Computed values

HSE06 on r2SCAN geometries predicts that a Zn atom (bonded to 5 O; to 4 O without the defect; 2.22 Å from the defect) at interstitial H (charge +1; as a hydroxyl; nearest metals Zn at 2.2 Å, Zn at 2.4 Å, In at 2.5 Å, Ga at 2.7 Å and Ga at 2.8 Å) in InGaZnO<sub>4</sub> with an amorphous structure (remark: such values missed their lab check; a learned potential made the glass) has a quadrupole coupling C_Q of ⁶⁷Zn of -12.2 MHz.
r2SCAN predicts that a Zn atom (neighbours O at 1.97, 1.98 and 2.03 Å; H at 1.68 Å; nearest metal Zn at 2.91 Å; 1.68 Å from the defect) at an O vacancy holding one H (charge +1; as H on metal; the missing O was bonded to 1 In and 3 Zn; nearest metals Zn at 2.0 Å, Zn at 2.0 Å, In at 2.4 Å, Zn at 2.4 Å and Zn at 3.2 Å) in amorphous indium-zinc oxide (1:3 In:Zn) (remark: such values missed their lab check; a learned potential made the glass) has a quadrupole coupling C_Q of ⁶⁷Zn of 12.1 MHz and a field-gradient asymmetry η of 0.35.